Task: estimate the r2SCAN molecular dynamics result for one impact of a neutral 25 eV He atom on bare (100) face of W (incident along the normal, on a line that passes 1.29 Å from W at the top and 1.64 Å from W at the top, slab at 0 K) (remark: not checked against measurements; one trajectory, not a mean).
Answer: exit energy of the reflected He 19.85 eV, energy ratio E_1/E_0 of the scattered He projectile 79.4 %, He reflection angle (from the surface normal) 26 ° and He scattering angle on reflection (0 = undeflected) 154 °